Calculated properties

HISS run on Ti5Al2C3 MAX phase, uniaxially strained by +2% along [11-20] finished: V/N = 13.0 Å³ per atom
PBEsol run on tetragonal Cr8Ni (I4/mmm) finished: V/N = 11.1 Å³ per atom